formula	symmetry	method	formation energy of the most stable exchange antisite pair [eV]
HfCoPt2	P4/mmm	r²SCAN	0.50
NbNiP	Pnma, No. 62	r²SCAN	2.87
MnNi<sub>14</sub>Al	P4/mmm, No. 123	r²SCAN	-0.12
HgCd<sub>2</sub>Te<sub>2</sub>Se	Cmc2<sub>1</sub>, No. 36	r2SCAN+rVV10	-0.08